First-principles data

According to PBEsol ΔSCF on r2SCAN+rVV10 geometries, a surface Ti atom (bonded to 7 Si, and to Br of the adsorbate; level with the adsorbate-free surface's top heavy atom) beside adsorbed atomic Br on bare, unpassivated (001) surface of the C54 polymorph of TiSi2 (θ = 0.64 nm⁻²) (remark: its lab check passed, but had no case like this; the thin slab distorts; the surface is metastable, as it has a lower form; includes a rearrangement of the slab; a bond of the surface opens) has a XPS chemical shift of Ti 2p3/2 from the substrate component of 0.60 eV.